Calculated properties

We ran r2SCAN+SOC on TiWAl (space group I4mm) and found that its mean density of states in a window of roughly ±0.2 eV centred on E_F is 0.925 states/eV per atom and its avg. Fermi velocity v_F is 2.483 10⁵ m/s.

When TaRu₂Ti (space group Fm3̄m) is calculated with r²SCAN, the mean density of states in a window of roughly ±0.2 eV centred on E_F is 0.908 states/eV per atom, the avg. Fermi velocity v_F is 3.290 10⁵ m/s, the G_Hill is 86.07 GPa, the Young's modulus (Voigt–Reuss–Hill average) is 231.7 GPa, the C11 is 351.8 GPa and the C12 is 200.0 GPa.